{"formula": "Mg2La4TlGaN2", "sg": "I4/mmm", "xc": "optPBE-vdW", "compression modulus [GPa]": 68}
{"formula": "Ni3Sb", "sg": "I4/mmm", "xc": "DFT-PBEsol", "compression modulus [GPa]": 194}
{"formula": "Y₃NiAg₂", "sg": "P4/mmm", "xc": "DFT-r2SCAN", "compression modulus [GPa]": 77}
{"formula": "MnFeAl₃", "sg": "Cmcm", "xc": "DFT-PBEsol", "compression modulus [GPa]": 156}
{"formula": "Sr3ZnN", "sg": "Pm-3m", "xc": "DFT-PBEsol", "compression modulus [GPa]": 39}
{"formula": "ScPd₂InGa₂", "sg": "P3̄m1", "xc": "PET-OMat-S (machine-learned potential)", "compression modulus [GPa]": 89}
{"formula": "Cd4LaY", "sg": "F-43m", "xc": "DFT-HSE06", "compression modulus [GPa]": 56}
{"formula": "Ti2CN4", "sg": "P-3m1", "xc": "DFT (LDA)", "compression modulus [GPa]": 199}